crystal  space group  case  theory  mean screening shift of the Te 3d5/2 core level [eV]
Al2Cl2Te4Zr  P-3m1, No. 164  element: Te  r²SCAN  0.96